Simulation summary

| Compound | Case | Functional | Remark | d_P-As (new bond, final state) [Å] |
|---|---|---|---|---|
| otherwise clean InAs(110) | reaction PH2* + H* → PH* + H2(g) (elimination from an adsorbed fragment; the group's H leaves with the other site's H, and its P atom bonds to that site) at two bonded surface atoms (In-PH2 and As-H), 1.57 nm² cell | r2SCAN+rVV10 | the surface rearranged as it relaxed | 2.37 |